First-principles data

- GeBi3SbTe7 [P3m1, trigonal]: rev-vdW-DF2 reciprocal of the direction-averaged inverse hole effective mass 0.080 m₀
- TaNbC2 [Imma, orthorhombic]: PET-MAD-S 1.6 (machine-learned potential) ΔE_f -0.72 eV/atom